Formula & Space group & System & Functional & Remark & Result \\
\hline
HfGeO4 & I41/a & Cu substituting for Hf, 1 in 8 & DFT-PBEsol & - & ΔE_sub 12.9 eV \\
AlNi₂Ti & #194 & - & AM05 & - & density of states N(E) averaged over approximately EF ± 0.4 eV 0.703 states/eV per atom \\
Pt₃MnY₂Si₄ & #115 & Mg_Mn, 1 out of 4 & DFT-r2SCAN & - & length of lattice vector a 4.111 Å; length of lattice vector c 10.20 Å; average bond length at the dopant site (4 nearest neighbors) 2.586 Å; volumetric strain based on volume per atom 3.481 % \\
Ga₂RuMg & #14 & - & DFT-r2SCAN & - & shortest nearest-neighbor distance 2.462 Å \\
Sc₆S₅(1 1 0) slab & #12 & d_slab = 15.5 Å & DFT-r2SCAN & - & density of states N(E) averaged over approximately EF ± 0.2 eV 0.585 states/eV per atom \\
Zn₂EuGe₂ & #139 & - & DFT-r2SCAN & - & density of states N(E) averaged over approximately EF ± 0.4 eV 0.577 states/eV per atom; spin polarization near EF 52.49 %; largest atomic spin magnetic moment 6.506 Bohr magnetons \\
Rh₂Ge & #62 & - & DFT-HSE06 & doubtful: it includes the strain energy of another functional's geometry & heat of formation -0.7 eV/atom \\
ordered CdSe₀.₇₅Te₀.₂₅ & #160 & - & DFT-HSE06 & - & length of lattice vector a 4.418 Å; length of lattice vector c 43.32 Å; crystal density 5.540 g cm⁻³; nearest-neighbor distance averaged over all atoms 2.678 Å; shortest nearest-neighbor distance 2.652 Å \\
GaAg₃Ca₃ & #2 & Hg_Ga, 1 out of 4 & DFT-r2SCAN & - & ΔE_sub 0.0 eV \\
RhWTi₂(1 1 0) slab & #123 & d_slab = 8.7 Å & r²SCAN+rVV10 & - & electron work function 4.6 eV \\
AlGa₂P₂Sb & #44 & - & PET-MAD-S 1.6 (machine-learned potential) & - & Debye temperature ΘD from the average sound velocity 357.8 K \\
Cu₄YAs₂(1 0 0) slab & #136 & d_slab = 11.0 Å & rMS-RPBEl & - & density of states N(E) averaged over approximately EF ± 0.2 eV 0.251 states/eV per atom \\
Rb2Ba2AsSb & P4mm & - & DFT-HSE06 & - & length of lattice vector a 5.840 Å; length of lattice vector c 8.438 Å; crystal density 3.705 g cm⁻³; nearest-neighbor distance averaged over all atoms 3.387 Å; average nearest-neighbor distance for rubidium atoms 3.494 Å \\
In5Ga3Te2Se6 & P3m1 & neutral In-on-Se antisite (site 5 of 6), 48-atom cell, from the pure elements & rVV10 & - & E_form 2.0 eV \\
12H-CdI2 & P-3m1 & sheet, 3 layers & DFT (LDA) & doubtful & ionization potential 6.1 eV \\
GaPt₄Sc₅ & #123 & Pt_Sc⁰ (next to 8 Pt and 6 Sc), cell size N_atoms = 40 & DFT-r2SCAN & - & greatest distance moved by any host atom 0.423 Å \\
NiCu₃Ca₈ & #6 & - & PET-OMat-S (machine-learned potential) & - & Voigt–Reuss–Hill shear modulus 11.98 GPa; E_Hill 31.09 GPa; maximum zone-centre phonon frequency ω_max of the modelled cell 191.6 cm-1; formation energy referenced to the Pnma phases of Ca₂Ni and Ca₂Cu -0.335 meV per atom; isotropic Poisson ratio (VRH) 0.298; longitudinal wave speed cL in a polycrystal 3.957 km/s \\
RbLiSnCl6 & P312 & (11-20) surface, 9.7 Å film & DFT-HSE06 & - & calculated electronic band gap 2.8 eV \\
ordered HfSnS₂.₅Te₁.₅ & #8 & Snᵢ⁰, 36-atom supercell, elemental reference states & TM & doubtful: it includes the strain energy of another functional's geometry & E_form -0.4 eV \\
MnPbMg₂O₆ & #146 & Bi_Pb, 1 out of 4 & DFT-r2SCAN & - & M_tot per cell 11 Bohr magnetons; largest atomic spin magnetic moment 2.659 Bohr magnetons \\
CrAsSe & P213 & - & DFT-PBEsol & - & length of lattice vector a 6.026 Å; crystal density 6.249 g cm⁻³; nearest-neighbor distance averaged over all atoms 2.464 Å; shortest nearest-neighbor distance 2.445 Å \\
TaRb₃S₂Se₂ & #42 & As_S, 25% As-doped & DFT-HSE06 & - & length of lattice vector a 10.51 Å; lattice constant b 12.88 Å; length of lattice vector c 8.578 Å; average nearest-neighbor distance at the doped site 2.453 Å; volumetric strain based on volume per atom 2.165 % \\
Sn₂AgMgSr & #119 & - & DFT-r2SCAN & - & atomic volume 27 Å³ per atom \\
Zn₅PtY₆(0 1 0) slab & #65 & d_slab = 7.4 Å & HSE12s & doubtful: it includes the strain energy of another functional's geometry & surface energy 1.2 J m-2 \\